Crystal  Symmetry  System  Method  Surface energy γ [J/m²]
(011) TlNaS surface  Pnma, orthorhombic  -  PBEsol  0.25
(011) PdCoNaO4 surface  Imma, orthorhombic  non-spin-polarized  r2SCAN  1.55